formula; case; functional; remark; energy of the same dissociation (from the separated reactants to its lowest product found, which may be bonded otherwise than in the equation) [eV]
fluorinated wz-ZnO(0001), 5.6 bridging F/nm²; etch step *ZnF + HF(g) → *ZnF-F + H (on 1 O), where F is shared with Zn and Zn (HF splitting its H-F bond), site Zn initially bonded to O (1.93 Å), O (1.93 Å), O (1.94 Å) and F (2.07 Å), 1.08 nm² cell; r2SCAN+rVV10; "not checked against measurements; other bonds change too; the polar slab has an unscreened field"; -1.01
GaP(110) at zero adsorbate coverage; "etch step *PH + HF(g) → F (on 1 Ga) + *PH-H (HF splitting its H-F bond; once the site has reacted with 1 HF), surface unit cell of 1.25 nm²"; r2SCAN+rVV10; "not checked against measurements; other bonds change too"; -0.73
fluorinated rutile TiO2(110), with 5.2 terminal F and 5.2 bridging F per nm²; etch step *TiF + HF(g) → *TiF-F + H (on 1 O) (HF splitting its H-F bond), 1.15 nm² cell; RPBE//r2SCAN+rVV10; "not checked against measurements; an adsorbed atom ends beneath the surface; other bonds change too; sensitive to the slab's thickness; the surface is metastable, as it has a lower form"; 0.00